Calculated properties

| formula | symmetry | theory | G-modulus [GPa] | E [GPa] |
|---|---|---|---|---|
| YNi3Si2 | Imma | r²SCAN | 77 | 199 |
| La2NiPtO6 | P21/c | r²SCAN | 61 | 162 |
| Sc2PbP | R-3m | r²SCAN | 41 | 104 |
| BaZnGeSe4 | Ama2 | r²SCAN | 16 | 40 |
| InSe | P63mc | r²SCAN+rVV10 | 15 | 39 |
| LuPtIn | P-62m | r²SCAN | 40 | 108 |
| Lu2ZnS4 | Pnma | r²SCAN | 35 | 90 |
| Ca2ZrF8 | I-42m | r²SCAN | 31 | 83 |
| Sc5Sb4Se | R-3m | r²SCAN+rVV10 | 45 | 113 |
| CdMoTeO6 | P-421m | r²SCAN | 21 | 57 |
| La4Bi2O | I4/mmm | r²SCAN | 29 | 76 |
| ScInS3 | Cmc21 | r²SCAN | 16 | 40 |